Computed values

Compound & System & Method & Remark & Result \\
\hline
the reaction OH* → H* + O* on Co(0001) & - & r2SCAN+rVV10//rev-vdW-DF2 & not checked against measurements & reaction energy for separately adsorbed reactants and products -0.12 eV \\
Ru (0001), bare & reaction RuO4 → RuO3* + O* at a full inhibitor layer of trimethylamine (bound by NMe3 → C3H8N* + ½ H2; 3.2 per nm²), less one molecule per cell,, A = 1.57 nm² per cell & r2SCAN+rVV10 & not checked against measurements & reaction energy with the products still adsorbed, referenced to the separated reactants -5.48 eV \\
hydrogen transfer from adsorbed CH$_2$NH to the Si-terminated (10-11) surface of hexagonal MoSi$_2$ to form adsorbed CH$_2$N & - & RPBE//rev-vdW-DF2 & not checked against measurements & reaction energy for separately adsorbed reactants and products 0.37 eV \\
dissociation of adsorbed AlHI into AlH* and I* on Al-terminated Al$_3$Ta(110) & - & r2SCAN+rVV10//rev-vdW-DF2 & this method puts whole depositions too far uphill & reaction energy for separately adsorbed reactants and products 0.53 eV \\
a-SiO$_2$ slab with 4.1 surface OH per nm² & reaction O-[C3H9Si]* + MoO2Cl2 → O-MoOCl2(O[C3H9Si])* at a full inhibitor layer of (dimethylamino)trimethylsilane (bound by SiMe3(NMe2) + H* → SiC3H9* + C2H7N; 2.8 per nm²), A = 1.45 nm² per cell & r2SCAN+rVV10 & not checked against measurements; one patch of a glass that a learned potential made; the slab has a lower form & reaction energy with the products still adsorbed, referenced to the separated reactants -0.38 eV \\
CH$_3$C(N)N(a) → CH$_3$CN(a) + N(a) on CoAl(110)-Al/Co & - & rev-vdW-DF2 & not checked against measurements & reaction energy for separately adsorbed reactants and products -0.44 eV \\
the reaction BH2Cl* → BH2* + Cl* on Mo(111) & - & rev-vdW-DF2 & not checked against measurements & reaction energy for separately adsorbed reactants and products -1.14 eV \\
a-TiO$_2$ slab with 4.1 surface OH per nm² & reaction HfCp(NMe2)3 → Hf(C5H5)(NMe2)2* + NMe2* (HfCp(NMe2)3 = (cyclopentadienyl)tris(dimethylamido)hafnium), A = 1.46 nm² per cell & rev-vdW-DF2//r2SCAN+rVV10 & not checked against measurements; one patch of a glass that a learned potential made & reaction energy with the products still adsorbed, referenced to the separated reactants -1.71 eV \\
a-HfO$_2$ slab with 6.7 surface OH per nm² & reaction O-H* + Hf(OtBu)4 → O-Hf(OtBu)3* + tBuOH (Hf(OtBu)4 = tetrakis(tert-butoxo)hafnium), A = 2.39 nm² per cell & HSE06-D3(BJ)//r2SCAN+rVV10 & not checked against measurements; includes a surface proton's move; one patch of a glass that a learned potential made & reaction energy with the products still adsorbed, referenced to the separated reactants -2.33 eV; reaction energy from the separated reactants to the separated products -1.52 eV; desorption energy of the gaseous by-product 0.81 eV \\
amorphous Si$_3$N$_4$ with surface densities of 4.3 NH$_2$ and 4.3 NH per nm² & reaction N-H* + Ru(C6H6)(chd) → N-Ru(C6H6)(chd·H)* (Ru(C6H6)(chd) = (benzene)(1,3-cyclohexadiene)ruthenium), A = 1.16 nm² per cell & ωB97M-V//r2SCAN+rVV10 & not checked against measurements; its edge-sharing tetrahedra may be unusually reactive; one patch of a glass that a learned potential made; other bonds change too; the slab has a lower form & reaction energy with the products still adsorbed, referenced to the separated reactants 0.07 eV \\
GeO$_2$ glass & reaction Ge-O + H2O → Ge-OH + H-O of one molecule with one Ge-O bond, typical-bond average, N = 3 & rev-vdW-DF2 on r2SCAN+rVV10 geometries & the same calculation in r2SCAN+rVV10 missed its lab check on reaction energies; a learned potential made the glass; at some sites the attacked bond doesn't fully break & E(product) − E(empty glass) − E(free molecule) 0.18 eV \\
Ir(111) with 3.9×10¹⁴ F/cm² on its terrace & etch step *IrF + *F → IrF2(g) (the Ir is an adatom, and takes F from the terrace), surface area of 1.02 nm² per cell & rev-vdW-DF2//r2SCAN+rVV10 & not checked against measurements; the product is barely a minimum & ΔE to the adsorbed final state, prior to desorption 0.64 eV \\
Si(110), with one H on each top Si atom & etch step (*Si)SiH3 + H(g) → *Si• + SiH4(g) (H• breaking the last Si-Si back bond; once the site has reacted with 2 H2), 1.25 nm² cell & RPBE//r2SCAN+rVV10 & not checked against measurements; may include the relief of strain in an etched pit & reaction energy from separated reactants to separated products -2.72 eV; energy of the adsorbed products relative to the separated reactants -2.46 eV; desorption energy of the gas-phase product -0.26 eV \\
the reaction SiIN(C(CH3)(NCH3))(CH3)* → Me-amd* + SiI* on Co/Si-terminated CoSi(100) & Me-amd: N,N'-dimethylacetamidinate & RPBE//rev-vdW-DF2 & not checked against measurements; an adsorbate has partly split; close to its periodic image, so may depend on the cell's size & reaction energy for separately adsorbed reactants and products -0.53 eV \\
surface reaction cyclo[CH(SiCl)CHCHCHCH]* → (C5H5)* + SiCl* over the Si-terminated (111) plane of NiSi$_2$ & - & rev-vdW-DF2 & not checked against measurements & reaction energy for separately adsorbed reactants and products 0.34 eV \\
amorphous hydrogenated silicon carbonitride (a-SiCN:H) containing 39 at.% hydrogen (Si$_{36}$N$_{22}$C$_{28}$H$_{54}$ model) & reaction Si-H + NH3 → Si-NH2 + H2 of one molecule with one Si-H bond, typical-bond average, N = 3 & PBE0-D3(BJ) on r2SCAN+rVV10 geometries & the same calculation in r2SCAN+rVV10 missed its lab check on reaction energies; the glass is a bond-switching model; at some sites it includes a lasting rearrangement of the glass & net reaction energy (zero at infinitely separated molecule and glass, byproduct evolved as free gas, exothermic negative) -0.34 eV \\